{"formula": "Al-terminated L12 Al3Sc(100) with 15.7 O atoms per nm², deposited at random and annealed", "case": "averaged over 2 independent structures, in-plane cell area 134 Å²", "xc": "DFT-r2SCAN", "mean Al-O bond length between added atoms and the substrate [Å]": 1.80, "mean Sc-O bond length between added atoms and the substrate [Å]": 2.20}
{"formula": "(110) surface of CsCl-type NiAl after random deposition of 7.5 O atoms per nm² and annealing", "case": "averaged over 2 independent structures, in-plane cell area 93 Å²", "xc": "DFT-r2SCAN", "mean Al-O bond length between added atoms and the substrate [Å]": 1.77, "mean Ni-O bond length between added atoms and the substrate [Å]": 2.02}